Calculated properties

* InGaZnO4 in a low-density amorphous state at 5.24 g/cm³, O atom (bonded to 1 In, 1 Ga and 1 Zn at 1.86 to 2.10 Å), defect-free, melt-quenched sample 5: HSE06 on r2SCAN geometries (remark: such values missed their lab check; a learned potential made the glass) quadrupole coupling C_Q of ¹⁷O 5.95 MHz